First-principles data

| Compound | System | Functional | Remark | Segregation energy at the most favourable site relative to the corresponding bulk RuAl site, negative if bound [eV] |
|---|---|---|---|---|
| tungsten incorporated on the aluminum sublattice at the Σ5 (210) symmetric tilt grain boundary about [001] in CsCl-type RuAl | 0.84 solute atoms per nm² | r2SCAN meta-GGA | not checked against measurements; the solute's site lies off the boundary plane | 0.17 |